We ran r²SCAN on an O atom (bonded to 2 In and 1 Ga; to 2 In, 1 Ga and 1 Zn without the defect; 3.00 Å from the defect) at interstitial H (charge -1; as a hydroxyl; nearest metals Ga at 2.6 Å, Ga at 2.6 Å, Zn at 3.1 Å, Zn at 3.1 Å and Zn at 3.2 Å) in melt-quenched amorphous InGaZnO₄ (quench rate 3 K/ps) (remark: not checked against measurements; a learned potential made the glass; metals trap two of the electrons, and in HSE06 such forms are almost never as stable as charge +1; includes a lasting rearrangement of the glass; without the cell's charged background, about 0.2 eV higher per unit of positive charge; with the core hole its sign may differ) and found that its initial-state O 1s binding-energy shift (relative to its element's mean in the defect-free film) is -0.27 eV and its initial-state O 1s binding-energy shift (relative to the same atom without the defect) is -0.15 eV.